First-principles data

With SevenNet-l3i5 (machine-learned potential), we obtain for SnSe2O6 (P21/c) (biaxially strained by +2.4% in the (100) plane, cell otherwise fixed) a frequency of the lowest Γ-point optical mode (negative values denote imaginary frequencies) of 31.58 cm-1.

With SevenNet-0 (machine-learned potential), we obtain for intermetallic YAgAl (P-62m) an elastic tensor component C44 of 18.30 GPa, an isotropic Poisson ratio (VRH) of 0.388, a longitudinal sound velocity vl (polycrystalline) of 4.072 km s⁻¹, a polycrystalline shear wave velocity of 1.740 km s⁻¹ and a θD from elastic constants of 210.5 K.